Calculated properties

Crystal  Symmetry  System  Functional  Remark  Result
Na3BN2  P2_1/c  neutral missing N atom (VN), μ_N at the N-rich limit  r2SCAN meta-GGA  -  formation energy 3.46 eV
Ta2V3C4 (tantalum vanadium carbide)  C2/m  H interstitial defect (H_i)  r2SCAN meta-GGA  in a cell of 18 atoms  binding energy of one added H atom 0.03 eV; volume that one added H atom takes up 0.9 Å³
CaSbO3  P2_1  without spin polarization  r2SCAN meta-GGA  -  volume 13.3 Å³/atom
HfTaN3 (hafnium tantalum nitride)  Pnma  -  HSE06 hybrid DFT  -  magnetic moment 0.00 μB/atom
Ta8W intermetallic  I4/mmm  (110) face  r²SCAN+rVV10  -  work function 4.94 eV
Sc3C4 (scandium carbide)  P4/mnc  -  revTPSS  -  density 3.62 g/cm³; states at Fermi level 0.20 per eV per atom
Ca2MnTaO6  P-1  -  HSE06 hybrid DFT  -  calculated least direct gap 3.06 eV
Sc4CoGe8 (scandium cobalt germanide)  Pmm2  (001) face, without spin polarization  DFT (PBEsol)  -  surface energy 1.29 J/m2